DFT results

AlZr2N MAX phase, +1% (0001) biaxial strain by GGA-PBE → density of states within about 0.2 eV of the Fermi energy 0.390 states/eV per atom, strain energy E_s 2.645 meV atom⁻¹, mean in-plane stress (negative in compression) 2.705 GPa
ordered Zr0.6Ti0.4N in C2/m, -4.5% (100) biaxial strain by GGA-PBE → density of states within about 0.2 eV of the Fermi energy 0.367 states/eV per atom, strain energy E_s 88.27 meV atom⁻¹, mean in-plane stress (negative in compression) -30.50 GPa
Se in C2/m by PBE+D3(BJ) (remark: doubtful) → density of states within about 0.2 eV of the Fermi energy 0.157 states/eV per atom
MgSiAs2 in R-3m, +3% biaxial strain in the (0001) plane by WC → density of states within about 0.2 eV of the Fermi energy 0.506 states/eV per atom, mean magnitude of the group velocity on the Fermi surface 5.645 10⁵ m/s